{"formula": "P_Ru substitutional defect in amorphous Ru₃₇Ta₃₇N₂₆", "case": "unweighted average over sites", "xc": "RPBE on r2SCAN geometries", "remark": "not checked against measurements; a learned potential made the glass; only 1 site gave a value; sites were chosen for an easy hop of the host's atom", "dopant–vacancy pair binding energy, adjacent Ru vacancy, positive if attractive [eV]": 0.15, "vacancy-hop activation energy relative to Ru self-diffusion (migration barrier difference minus binding energy) [eV]": -0.13}